First-principles data

[r2SCAN+rVV10] Pt2GeO6 in #12, evaluated at temperature T = 300 K: κ_ph = 63 W/m-K, k_L (no isotope scattering) = 65 W/m-K, κ_ph with boundary scattering for 100 nm grains = 26 W/m-K, phonon thermal diffusivity D_ph = 25 mm²/s, heat capacity at constant volume (C_v) = 2.52 MJ/(m³ K), anharmonic phonon line width in % of frequency (heat-capacity-weighted average) = 0.65
[r²SCAN] wadsleyite (dimagnesium silicate) in #74, evaluated at temperature T = 300 K: κ_ph = 20 W/m-K, k_L (no isotope scattering) = 21 W/m-K, κ_ph with boundary scattering for 100 nm grains = 11 W/m-K, phonon thermal diffusivity D_ph = 7.1 mm²/s, heat capacity at constant volume (C_v) = 2.85 MJ/(m³ K), anharmonic phonon line width in % of frequency (heat-capacity-weighted average) = 0.79 [experimental value: Mg2SiO4 (forsterite, Pnma): thermal conductivity = 3.3 W/(m K) (ceramic)]